DFT results

Crystal & Case & Functional & Remark & Stable charge with the Fermi level at the VBM of amorphous HfO2 [e] & Stable charge with the Fermi level at the CBM of amorphous HfO2 [e] \\
\hline
extra H atom at an interstitial site near the amorphous HfO2/amorphous Al2O3 interface & d = 4.6 Å from interface 2 into a-Al2O3, bonding: 1 O (q = +1), 2 Al (q = -1) & hybrid DFT (HSE06) & one site in one model; shallow levels aren't counted & 1 & -1 \\
near-interface oxygen vacancy in a-HfO2/a-SiO2 & at a depth of 0.3 Å in amorphous HfO2 from interface 1, with 1 Hf and 1 Si nearest neighbors & hybrid DFT (HSE06) & one site in one model; shallow levels aren't counted; a lower structure may be missing & 2 & 0.00 \\